compound; space group; system; functional; electron effective mass [electron masses]
ordered Al0.5In0.5GaO3; R3, No. 146; -; DFT (PBEsol); 0.24
ordered Ba0.5Sr0.5Zr0.5Ti0.5O3; Pmm2, No. 25; [001] axis strained uniaxially by +1.5%; vdW-DF-C09; 0.60